Simulation summary

compound	system	method	remark	Bader charge of the attacked Sr [e]	Bader charge of the leaving O [e]
non-crystalline SrTiO3	reaction Sr-O + NH3 → Sr-NH2 + H-O of one molecule with one Sr-O bond, at one 2.41 Å bond picked for a low transition state, with the attacked Sr bonded to 7 O, and the leaving O to 2 Ti and 1 Sr at angles of 106° and 159° to the bond, before the molecule comes	r2SCAN+rVV10	a learned potential made the glass	1.64	-1.26